Relaxed structures from a DFT study of the etch step (*Ge)2Ge(OH)2 + H2O(g) + H2O(g) → (*Ge)Ge(OH)3 + *GeH + H2O(g) (H2O breaking the Ge-Ge back bond, with a second H2O as the proton's relay; once the site has reacted with 1 H2O) on Ge(111), with one H on each top Ge atom

They can include metastable forms, forms that only their symmetry keeps from distorting, and reference structures, such as a clean host or a free molecule. Many lattices were held, and may come from another functional. Learned potentials proposed many of the starting structures, and made any amorphous part.

A slab (54 Ge, 22 H and 3 O atoms), relaxed in r2SCAN+rVV10 with the first 27 atoms held:
79
Lattice="11.9997 0 0 -5.9999 10.3921 0 0 0 27.5" pbc="T T F"
H 0 0 6
H 4 0 6
H 8 0 6
H -2 3.464 6
H 2 3.464 6
H 6 3.464 6
H -4 6.928 6
H 0 6.928 6
H 4 6.928 6
Ge 0 0 7.541
Ge 4 0 7.541
Ge 8 0 7.541
Ge -2 3.464 7.541
Ge 2 3.464 7.541
Ge 6 3.464 7.541
Ge -4 6.928 7.541
Ge 0 6.928 7.541
Ge 4 6.928 7.541
Ge 0 2.309 8.358
Ge 4 2.309 8.358
Ge 8 2.309 8.358
Ge -2 5.773 8.358
Ge 2 5.773 8.358
Ge 6 5.773 8.358
Ge -4 9.237 8.358
Ge 0 9.237 8.358
Ge 4 9.237 8.358
Ge -0.01 2.319 10.797
Ge 3.995 2.293 10.771
Ge 7.993 2.317 10.793
Ge -2.003 5.77 10.798
Ge 1.998 5.761 10.819
Ge 5.993 5.777 10.792
Ge 0.054 9.208 10.837
Ge 4.015 9.239 10.808
Ge -3.956 9.258 10.755
Ge 6.06 8.113 11.525
Ge 1.99 1.157 11.592
Ge 5.994 1.15 11.587
Ge 9.991 1.161 11.617
Ge 3.997 4.584 11.592
Ge 7.989 4.625 11.616
Ge -1.988 8.083 11.593
Ge -0.009 4.621 11.652
Ge 2.077 8.041 11.751
Ge 6.037 8.155 13.924
Ge 1.93 1.149 14.023
Ge 5.905 1.212 14.011
Ge 3.914 4.493 14.018
Ge -2.079 8.095 14.019
Ge 9.952 1.186 14.061
Ge -0.043 4.649 14.105
Ge 7.946 4.635 14.062
H 4.7 7.466 14.164
Ge 1.919 8.141 14.282
H 3.809 5.973 14.413
Ge 3.936 0.01 14.81
Ge 11.945 0.002 14.818
Ge 7.893 0.122 14.835
Ge 7.927 6.948 14.822
Ge 1.92 3.416 14.864
Ge 5.947 3.492 14.854
Ge 9.949 3.492 14.859
Ge -0.132 6.961 14.9
Ge 3.208 7.326 16.263
H 3.961 0.01 16.361
H 7.84 0.293 16.383
H 1.967 3.286 16.401
H 5.949 3.439 16.399
H 9.941 3.468 16.409
H -0.277 6.969 16.437
H 7.935 7 16.369
H 5.987 10.34 16.365
O 4.868 6.722 16.57
O 2.205 5.949 16.814
H 5.298 7.365 17.15
H 2.576 9.3 17.368
H 2.676 5.47 17.507
O 3.225 8.601 17.517

A slab (54 Ge, 22 H and 3 O atoms), relaxed in r2SCAN+rVV10 with the first 27 atoms held:
79
Lattice="11.9997 0 0 -5.9999 10.3921 0 0 0 27.5" pbc="T T F"
H 0 0 6
H 4 0 6
H 8 0 6
H -2 3.464 6
H 2 3.464 6
H 6 3.464 6
H -4 6.928 6
H 0 6.928 6
H 4 6.928 6
Ge 0 0 7.541
Ge 4 0 7.541
Ge 8 0 7.541
Ge -2 3.464 7.541
Ge 2 3.464 7.541
Ge 6 3.464 7.541
Ge -4 6.928 7.541
Ge 0 6.928 7.541
Ge 4 6.928 7.541
Ge 0 2.309 8.358
Ge 4 2.309 8.358
Ge 8 2.309 8.358
Ge -2 5.773 8.358
Ge 2 5.773 8.358
Ge 6 5.773 8.358
Ge -4 9.237 8.358
Ge 0 9.237 8.358
Ge 4 9.237 8.358
Ge -0.006 2.315 10.789
Ge 3.998 2.305 10.777
Ge 7.994 2.313 10.792
Ge -2.006 5.77 10.795
Ge 2.005 5.759 10.818
Ge 5.993 5.783 10.795
Ge 0.052 9.208 10.837
Ge 4.027 9.235 10.807
Ge -3.959 9.255 10.758
Ge 5.993 1.15 11.59
Ge 1.996 1.157 11.585
Ge 9.995 1.159 11.604
Ge -0.008 4.618 11.627
Ge 4.003 4.597 11.62
Ge 7.988 4.621 11.613
Ge -1.991 8.082 11.6
Ge 6.064 8.111 11.556
Ge 2.079 8.042 11.735
Ge 1.929 1.155 14.009
Ge 5.905 1.199 14.02
Ge 9.958 1.182 14.043
Ge -2.118 8.09 14.031
Ge 6.005 8.16 13.965
Ge 3.923 4.501 14.057
Ge -0.04 4.634 14.071
Ge 7.945 4.628 14.057
H 4.659 7.487 14.19
Ge 1.873 8.147 14.257
H 3.885 5.969 14.513
Ge 3.925 0.008 14.815
Ge 11.951 0.017 14.824
Ge 7.903 0.122 14.825
Ge 9.952 3.487 14.842
Ge 7.895 6.935 14.838
Ge 1.92 3.415 14.865
Ge 5.954 3.472 14.857
Ge -0.163 6.941 14.867
Ge 2.994 7.4 16.323
H 0.003 0.018 16.369
H 3.941 0.014 16.365
H 7.912 0.274 16.376
H 1.908 3.26 16.398
H 5.975 3.427 16.404
H 9.965 3.469 16.392
H -0.233 6.898 16.414
H 7.92 6.964 16.384
O 4.734 7.692 16.631
O 2.656 5.719 16.822
H 2.008 9.158 17.513
H 2.023 5.749 17.55
H 4.859 7.742 17.587
O 2.136 8.215 17.67

A slab (54 Ge, 22 H and 3 O atoms), relaxed in r2SCAN+rVV10 with the first 27 atoms held:
79
Lattice="11.9997 0 0 -5.9999 10.3921 0 0 0 27.5" pbc="T T F"
H 0 0 6
H 4 0 6
H 8 0 6
H -2 3.464 6
H 2 3.464 6
H 6 3.464 6
H -4 6.928 6
H 0 6.928 6
H 4 6.928 6
Ge 0 0 7.541
Ge 4 0 7.541
Ge 8 0 7.541
Ge -2 3.464 7.541
Ge 2 3.464 7.541
Ge 6 3.464 7.541
Ge -4 6.928 7.541
Ge 0 6.928 7.541
Ge 4 6.928 7.541
Ge 0 2.309 8.358
Ge 4 2.309 8.358
Ge 8 2.309 8.358
Ge -2 5.773 8.358
Ge 2 5.773 8.358
Ge 6 5.773 8.358
Ge -4 9.237 8.358
Ge 0 9.237 8.358
Ge 4 9.237 8.358
Ge 0.006 2.313 10.793
Ge 4.002 2.292 10.775
Ge 8.008 2.316 10.791
Ge -1.992 5.772 10.797
Ge 2.011 5.778 10.797
Ge 5.995 5.754 10.818
Ge -4.049 9.206 10.839
Ge 3.977 9.236 10.808
Ge -0.033 9.253 10.76
Ge 2.007 1.147 11.595
Ge 6.011 1.154 11.586
Ge 10.008 1.158 11.608
Ge 0.016 4.622 11.614
Ge 4.002 4.581 11.613
Ge 8.012 4.619 11.632
Ge -2.002 8.084 11.602
Ge 1.946 8.107 11.559
Ge 5.926 8.039 11.737
Ge 2.104 1.213 14.026
Ge 6.078 1.157 14.012
Ge 10.047 1.183 14.049
Ge 4.09 4.507 14.048
Ge -1.884 8.096 14.034
Ge 1.997 8.162 13.969
Ge 0.061 4.636 14.059
Ge 8.046 4.634 14.077
H 3.334 7.471 14.207
Ge 6.134 8.153 14.258
H 4.142 5.986 14.468
Ge 4.083 0.014 14.816
Ge 8.056 0.018 14.829
Ge 0.107 0.128 14.83
Ge -1.942 3.488 14.845
Ge 0.105 6.943 14.84
Ge 6.086 3.417 14.867
Ge 2.058 3.49 14.862
Ge -3.834 6.942 14.873
Ge 5.008 7.41 16.325
H 4.072 0.017 16.367
H 8.006 0.021 16.373
H 0.1 0.273 16.383
H 6.101 3.263 16.401
H 2.044 3.444 16.409
H -1.941 3.468 16.396
H -3.757 6.902 16.419
H 0.087 6.968 16.387
O 3.272 7.723 16.641
O 5.318 5.719 16.812
H 6.025 9.143 17.529
H 5.938 5.732 17.552
H 3.144 7.735 17.599
O 5.879 8.202 17.678

A slab (54 Ge, 22 H and 3 O atoms), relaxed in r2SCAN+rVV10 with the first 27 atoms held:
79
Lattice="11.9997 0 0 -5.9999 10.3921 0 0 0 27.5" pbc="T T F"
H 0 0 6
H 4 0 6
H 8 0 6
H -2 3.464 6
H 2 3.464 6
H 6 3.464 6
H -4 6.928 6
H 0 6.928 6
H 4 6.928 6
Ge 0 0 7.541
Ge 4 0 7.541
Ge 8 0 7.541
Ge -2 3.464 7.541
Ge 2 3.464 7.541
Ge 6 3.464 7.541
Ge -4 6.928 7.541
Ge 0 6.928 7.541
Ge 4 6.928 7.541
Ge 0 2.309 8.358
Ge 4 2.309 8.358
Ge 8 2.309 8.358
Ge -2 5.773 8.358
Ge 2 5.773 8.358
Ge 6 5.773 8.358
Ge -4 9.237 8.358
Ge 0 9.237 8.358
Ge 4 9.237 8.358
Ge 0.012 2.317 10.791
Ge 3.999 2.278 10.77
Ge 8.007 2.318 10.788
Ge -1.992 5.772 10.795
Ge 2.014 5.769 10.793
Ge 5.989 5.756 10.813
Ge -4.051 9.203 10.842
Ge -0.019 9.242 10.768
Ge 3.991 9.238 10.809
Ge 2.004 1.143 11.606
Ge 6.011 1.151 11.582
Ge 10.012 1.165 11.594
Ge 0.015 4.625 11.616
Ge 4.003 4.566 11.595
Ge 8.009 4.623 11.618
Ge -2.002 8.083 11.602
Ge 1.971 8.095 11.564
Ge 5.926 8.036 11.754
Ge 2.085 1.231 14.039
Ge 6.039 1.189 14.009
Ge 10.06 1.197 14.028
Ge 4.086 4.542 14.022
Ge -1.911 8.109 14.034
Ge 1.966 8.171 13.977
Ge 0.057 4.65 14.06
Ge 8.047 4.648 14.058
Ge 6.117 8.16 14.283
H 4.149 6.037 14.36
H 3.283 7.503 14.362
Ge 4.062 0.025 14.825
Ge 8.036 0.06 14.771
Ge -1.947 3.498 14.835
Ge 0.069 6.958 14.846
Ge 0.096 0.135 14.857
Ge 2.065 3.519 14.859
Ge 6.077 3.455 14.85
Ge -3.85 6.944 14.88
H 8.015 0.046 16.33
H 4.068 0.027 16.374
H 0.055 0.263 16.402
H 6.089 3.315 16.386
H -1.95 3.466 16.385
H 2.059 3.484 16.405
H -3.75 6.87 16.42
H 0.071 6.983 16.391
Ge 5.009 7.48 16.401
O 5.036 5.73 16.737
H 3.136 8.864 16.706
O 3.416 7.993 17.018
H 5.395 5.607 17.625
O 6.181 8.093 17.618
H 5.76 8.771 18.158
